First-principles data

Boltzmann equation in the hybrid HSE06 run on NaInNbP3O12 (No. 161) finished: phonon ⟨Γ/ω⟩ at 300 K (HSE06, BTE) = 20.82 %
Boltzmann equation in the hybrid HSE06 run on Pb2MgUO6 (P21/c) finished: phonon ⟨Γ/ω⟩ at 300 K (HSE06, BTE) = 8.96 %
Boltzmann equation in the hybrid HSE06 run on CuBaTe2 (No. 14), temperature: 300, grain: 50 finished: phonon ⟨Γ/ω⟩ at 300 K (HSE06, BTE) = 22.20 %
Boltzmann equation in the hybrid HSE06 run on Sr2CuCoN2 (Pmmm), temperature: 300 finished: phonon ⟨Γ/ω⟩ at 300 K (HSE06, BTE) = 1.16 %
Boltzmann equation in the hybrid HSE06 run on V2Mg2CuO8 (No. 14), temperature: 300 finished: phonon ⟨Γ/ω⟩ at 300 K (HSE06, BTE) = 1.87 %, ratio of coherences' conductivity κC to total lattice thermal conductivity at 300 K (Boltzmann equation, HSE06) = 9.69 %
Boltzmann equation in the hybrid HSE06 run on IrNa4O4 (No. 87), temperature: 300 finished: phonon ⟨Γ/ω⟩ at 300 K (HSE06, BTE) = 3.46 %, ratio of coherences' conductivity κC to total lattice thermal conductivity at 300 K (Boltzmann equation, HSE06) = 6.69 %
Boltzmann equation in the hybrid HSE06 run on NiCO3 (No. 167), temperature: 300 finished: phonon ⟨Γ/ω⟩ at 300 K (HSE06, BTE) = 1.00 %, ratio of coherences' conductivity κC to total lattice thermal conductivity at 300 K (Boltzmann equation, HSE06) = 2.10 %
Boltzmann equation in the hybrid HSE06 run on cavoite (V3CaO7), temperature: 300 finished: phonon ⟨Γ/ω⟩ at 300 K (HSE06, BTE) = 1.53 %, ratio of coherences' conductivity κC to total lattice thermal conductivity at 300 K (Boltzmann equation, HSE06) = 9.28 %
Boltzmann equation in the hybrid HSE06 run on GaFeMgO4 (No. 74), temperature: 300 finished: phonon ⟨Γ/ω⟩ at 300 K (HSE06, BTE) = 1.81 %, ratio of coherences' conductivity κC to total lattice thermal conductivity at 300 K (Boltzmann equation, HSE06) = 2.80 %
Boltzmann equation in the hybrid HSE06 run on CrLaPO6 (No. 9), temperature: 300 finished: phonon ⟨Γ/ω⟩ at 300 K (HSE06, BTE) = 3.04 %, ratio of coherences' conductivity κC to total lattice thermal conductivity at 300 K (Boltzmann equation, HSE06) = 15.61 %
Boltzmann equation in the hybrid HSE06 run on HgAg2GeSe4 (No. 121) finished: phonon ⟨Γ/ω⟩ at 300 K (HSE06, BTE) = 8.24 %